DFT results

We ran hybrid DFT (HSE06) on Zn_Si in β-Si3N4 (charge -1, spin 1/2, about Cs symmetry, nucleus: N with 3 Si at 1.73 to 1.77 Å, 2.85 Å from the atom with the most spin, mean of 2 alike) and found that its smallest-magnitude principal value of the ¹⁴N hyperfine tensor is 0.85 MHz, its intermediate-magnitude principal value of the ¹⁴N hyperfine tensor is 0.86 MHz, its largest-magnitude principal component of the nitrogen-14 hyperfine interaction is 13.2 MHz and its core-polarization contribution to the ¹⁴N isotropic hyperfine coupling constant is -3.96 MHz. We ran hybrid DFT (HSE06) on N_i in wurtzite AlN in P63mc, hexagonal (charge +1, spin 1, about Cs symmetry, nucleus: N with 1 N at 1.27 Å and 2 Al at 1.90 to 1.92 Å, part of the defect and with the most spin, mean of 2 alike) and found that its smallest-magnitude principal value of the ¹⁴N hyperfine tensor is 8.31 MHz, its intermediate-magnitude principal value of the ¹⁴N hyperfine tensor is -13.3 MHz, its largest-magnitude principal component of the nitrogen-14 hyperfine interaction is 35.6 MHz and its core-polarization contribution to the ¹⁴N isotropic hyperfine coupling constant is -22.7 MHz.